Calculated properties

compound & case & theory & remark & energy relative to the polar form [meV per 5-atom cell] \\
\hline
Ga2S2Se monolayer, α-In2Se3 structure, sulfur-gallium-selenium-gallium-sulfur from the bottom & in a form with both metals fourfold, on its own relaxed lattice & DFT (PBEsol) & not checked against measurements & 87.03 \\
an α-In2Se3-type monolayer of AlInTe3 (Te-Al-Te-In-Te from the bottom) & the polar form is the one with its fourfold metal below, in a form with sixfold metals and the middle anion off-centre, on its own relaxed lattice & DFT (PBEsol) & not checked against measurements; the gap closes away from the polar form, so it's sensitive to the k-mesh & -35.86 \\
an α-In2Se3-type monolayer of AlInSSe2 (Se-Al-S-In-Se from the bottom) & the polar form is the one with its fourfold metal below, in a form with sixfold metals and the middle anion centred (AbCaB), on its own relaxed lattice & DFT (PBEsol) & not checked against measurements & 253.46 \\
In2SeTe2 monolayer, α-In2Se3 structure, tellurium-indium-selenium-indium-tellurium from the bottom & six-coordinated metals, centred central anion, AbCaB sequence, ferroelectric-phase cell & DFT (PBEsol) & not checked against measurements; the gap closes away from the polar form, so it's sensitive to the k-mesh & 308.02 \\